Simulation summary

Formula	Space group	System	Functional	Remark	Result
TiFe4S4	I4/m	-	LDA	doubtful: it includes the strain energy of another functional's geometry	energy of mixing from Ti5S4 and Fe5S4 in the I4/m structure 17.70 meV/atom
CdPbBr6	R-3	-	r2SCAN+rVV10	-	energy of formation -0.89 eV per atom
trigonal Cs1 Ge1 I6 Sb1	P312	-	SevenNet-0 (machine-learned potential)	without LO-TO splitting	top optical phonon 135 cm⁻¹
trigonal S3 Se3 Sn2 Zr1	P3m1	+0.75% uniaxial deformation along [112̄0]	HSE06+D3(BJ)	-	calculated band gap 1.24 eV
monoclinic Al1 Bi1 Ga4 P2 Sb2	Cm	-	HSE	-	mean electron mass 0.06 electron masses
Pb3GeSe4	R-3m	-	r²SCAN	doubtful	hole mass (harmonic mean over directions) 0.116 m_e
cubic Al1 Mo6 Pt1	Pm3̄	-	PET-OMAD-S (machine-learned potential)	-	volume 15.1 Å³ per atom
HfZr2WN4	P2/m	-	r²SCAN	-	volume 11.4 Å³ per atom